compound & case & functional & remark & average O-Sn back-bond ICOHP before surface modification (bonds that stay intact, surface O that receives 1 added H) [eV] & bond-averaged ICOHP for intact back bonds from surface O with 1 added H to neighboring Sn, after modification [eV] \\
\hline
pristine rutile SnO2(110) after adsorption of 4.7 HCl/nm² & 1.29 nm² surface cell & r2SCAN+rVV10 & from a provisional projection; sensitive to the slab's thickness & -6.07 & -4.21 \\